Simulation summary

formula; symmetry; functional; remark; result
rock-salt SiTe; -; r²SCAN+rVV10; -; E_form 0.25 eV/atom
NaSrAsTe3; P1; r²SCAN+rVV10; -; mean atomic volume 33.6 Å^3/atom
CsSnI2Cl; Pnma; r²SCAN+rVV10, averaged at 300 K; -; average effective mass of holes 0.92 mₑ
BaUO2F4; C2/m; r²SCAN; -; E_form -3.75 eV/atom
LiSrBiTe; I4/mmm; r²SCAN+rVV10; -; magnetic moment per atom 0.00 μ_B/atom
ScCuGe; P4/nmm; r²SCAN; -; E_form -0.67 eV/atom
Pr4Sc3Rh5O18; P21; HSE06; 4f levels left out; computed smallest direct gap 2.57 eV
pyrite-type CdSe2; -; r²SCAN+rVV10; -; mean atomic volume 24.4 Å^3/atom